Compound	Case	Theory	Remark	Stable charge across the gap of Si [e]
regular Si atom (as a self-trapping site) near the interface of nitrided SiO2 on Si(001)	mixed N/O coordination (2 N, 2 O), 1.3 Å inside a-SiO$_{2}$ from interface 1	TASK	one site in one model; shallow levels aren't counted	0.00
Si on Hf's site near the interface of HfO2/SiO2 on Si(001)	a-HfO$_{2}$, 4.5 Å from interface 3 = 2nd SiO$_{2}$/HfO$_{2}$ interface, 7×O coordination	TASK	one site in one model; shallow levels aren't counted; includes a wider rearrangement of the stack	0.00
interstitial oxygen near the interface between Si$_{4}$O$_{5}$N$_{2}$ and Si(001)	5.4 Å into the Si from interface 1, bonded to 2 Si at charge 0	HSE06	one site in one model; shallow levels aren't counted	0.00